Crystal  Space group  Case  Method  Remark  Si-29 contact hyperfine constant [MHz]  ²⁹Si dipolar hyperfine coupling T (A∥ = a_iso + 2T) [MHz]
zincblende Si₀.₅Ge₀.₅  #216  vanadium substituting for Si, an ordered alloy, charge -1, spin 1, about Td symmetry, nucleus: Si with 4 Ge at 2.39 to 2.41 Å, 3.94 Å from the atom with the most spin, mean of 12 alike  PBEsol on HSE06 geometries  the isotropic part lacks core polarization  -16.1  -0.20
theta-Al₂O₃  #12  Hf_Al-Si_Al complex, charge +1, spin 1/2, on the Al site with 4 O at a mean 1.77 Å and the Al site with 6 O at a mean 1.93 Å, about Cs symmetry, nucleus: Si with 4 O at 1.63 to 1.66 Å, part of the defect, 3.23 Å from the atom with the most spin  DD-PBE0 on HSE06 geometries  this charge is never the stable one; the isotropic part lacks core polarization  -4.57  -0.31
zircon-type HfSiO₄  -  Al_Si-Al_Si complex, charge -1, spin 1/2, about Cs symmetry, nucleus: Si with 4 O at 1.62 to 1.63 Å, 3.95 Å from the atom with the most spin  PBEsol on HSE06 geometries  this charge is never the stable one; the isotropic part lacks core polarization  0.67  -0.13
wurtzite ZnO  #186  Cu_Zn-Si_Zn complex, charge +2, spin 1/2, about C1 symmetry, nucleus: Si with 4 O at 1.64 to 1.67 Å, part of the defect, 3.54 Å from the atom with the most spin  HSE06  the isotropic part lacks core polarization  0.12  -0.30
4H-SiC  -  Be_Si-P_C complex, 4H polytype, charge 0, spin 1/2, on the hexagonal site of Si and the quasi-cubic site of C, about C1 symmetry, nucleus: Si with 4 C at 1.86 to 1.90 Å, 4.56 Å from the atom with the most spin  r2SCAN on HSE06 geometries  the isotropic part lacks core polarization  -9.54  -2.79
diamond cubic Si  #227  Au_Si-Liᵢ complex, charge 0, spin 1, about C3v symmetry, nucleus: Si with 3 Si at 2.35 to 2.36 Å, 1 Au at 2.45 Å and 1 Li at 2.70 Å, 2.45 Å from the atom with the most spin, mean of 3 alike  HSE06  the ground state is unsure; the isotropic part lacks core polarization  -55.8  -14.7
sinoite (Si₂N₂O)  -  Al_Si-Al_Si complex, charge 0, spin 1, about C1 symmetry, nucleus: Si with 1 O at 1.61 Å and 3 N at 1.71 to 1.73 Å, 1.73 Å from the atom with the most spin  DD-PBE0 on HSE06 geometries  the isotropic part lacks core polarization  15.0  -0.29
ZrSiO4  I41/amd  interstitial H, charge 0, spin 1/2, about C1 symmetry, nucleus: Si with 4 O at 1.60 to 1.69 Å, 3.87 Å from the atom with the most spin  DD-PBE0 on HSE06 geometries  this charge is never the stable one; the isotropic part lacks core polarization  -6.63  -0.51
baddeleyite-type HfO₂  -  Si_Hf-Nᵢ complex, charge +2, spin 1/2, about C1 symmetry, nucleus: Si with 4 O at 1.64 to 1.85 Å and 1 N at 1.78 Å, part of the defect, 1.78 Å from the atom with the most spin  DD-PBE0 on HSE06 geometries  the isotropic part lacks core polarization  25.0  -0.81
β-Si₃N₄  #176  Pd_Si, charge +1, spin 1/2, about Cs symmetry, nucleus: Si with 4 N at 1.72 to 1.73 Å, 3.15 Å from the atom with the most spin, mean of 2 alike  r2SCAN on HSE06 geometries  the isotropic part lacks core polarization  -7.38  -1.22
monoclinic ZrO₂  -  Ge_Zr-Si_Zr complex, charge +1, spin 1/2, about C1 symmetry, nucleus: Si with 4 O at 1.64 to 1.68 Å, part of the defect, 2.84 Å from the atom with the most spin  DD-PBE0 on HSE06 geometries  the isotropic part lacks core polarization  17.8  0.69
α-quartz SiO₂  #154  Ga_Si-Cuᵢ complex, charge -1, spin 1/2, about C1 symmetry, nucleus: Si with 4 O at 1.64 to 1.72 Å and 1 Cu at 2.34 Å, 2.34 Å from the atom with the most spin  DD-PBE0 on HSE06 geometries  this charge is never the stable one; the isotropic part lacks core polarization  -332  -23.9